1. Sb8Se3 in R-3m: r2SCAN+rVV10 interband ε2 (0.5 eV) 44, interband ε2 (0.75 eV) 29, interband ε2 (1 eV) 23, interband ε2 (1.25 eV) 25, interband ε2 (1.5 eV) 33, interband ε2 (2 eV) 41
2. F6FrZn2 in P-31m: DFT (r2SCAN) interband ε2 (0.5 eV) 4.9, interband ε2 (0.75 eV) 0.10, interband ε2 (1 eV) 1.1, interband ε2 (1.25 eV) 3.4, interband ε2 (1.5 eV) 3.1, interband ε2 (2 eV) 1.6
3. Ca2Ga4Pt3Sn in P-4m2: DFT (r2SCAN) interband ε2 (0.5 eV) 76, interband ε2 (0.75 eV) 42, interband ε2 (1 eV) 32, interband ε2 (1.25 eV) 26, interband ε2 (1.5 eV) 17, interband ε2 (2 eV) 16
4. AlAu4LaMg2 in R-3m: DFT (r2SCAN) interband ε2 (3 eV) 8.1, interband ε2 (5 eV) 5.0
5. GeNb2Zr in Cmcm: DFT (r2SCAN) interband ε2 (3 eV) 18, interband ε2 (5 eV) 11
6. AgAuZn3 in Cmcm: DFT (r2SCAN) interband ε2 (3 eV) 8.7, interband ε2 (5 eV) 3.8
7. Hf3ZrPt12 in P4/mmm: DFT (r2SCAN) interband ε2 (0.5 eV) 0.64, interband ε2 (0.75 eV) 1.0, interband ε2 (1 eV) 5.6, interband ε2 (1.25 eV) 15, interband ε2 (1.5 eV) 25, interband ε2 (2 eV) 39
8. BRh2Y in P6222: DFT (r2SCAN) interband ε2 (3 eV) 15, interband ε2 (5 eV) 7.5
9. Ca3Ni2Zn9 in Immm: DFT (r2SCAN) interband ε2 (3 eV) 9.4, interband ε2 (5 eV) 4.3
10. ScIr2Ga in Fm-3m: DFT (r2SCAN) interband ε2 (3 eV) 11, interband ε2 (5 eV) 16
11. AcPd3Au2 in P6/mmm: DFT (r2SCAN) interband ε2 (0.5 eV) 26, interband ε2 (0.75 eV) 27, interband ε2 (1 eV) 25, interband ε2 (1.25 eV) 28, interband ε2 (1.5 eV) 25, interband ε2 (2 eV) 21
12. GeRu3Sc3Si2 in P-62m: DFT (r2SCAN) interband ε2 (3 eV) 22, interband ε2 (5 eV) 8.3
13. PdRh2Sc3Sn3 in P-62m: DFT (r2SCAN) interband ε2 (0.5 eV) 23, interband ε2 (0.75 eV) 6.1, interband ε2 (1 eV) 10, interband ε2 (1.25 eV) 29, interband ε2 (1.5 eV) 22, interband ε2 (2 eV) 21
14. Ge6Mn7Zr4 in Im-3m: DFT (r2SCAN) interband ε2 (3 eV) 15, interband ε2 (5 eV) 12
15. NiS2SeY4 in P2/m: DFT (r2SCAN) interband ε2 (0.5 eV) 48, interband ε2 (0.75 eV) 28, interband ε2 (1 eV) 17, interband ε2 (1.25 eV) 10, interband ε2 (1.5 eV) 6.8, interband ε2 (2 eV) 7.8
16. CMg23Nd6 in Fm-3m: DFT (r2SCAN) interband ε2 (0.5 eV) 69, interband ε2 (0.75 eV) 88, interband ε2 (1 eV) 58, interband ε2 (1.25 eV) 43, interband ε2 (1.5 eV) 32, interband ε2 (2 eV) 23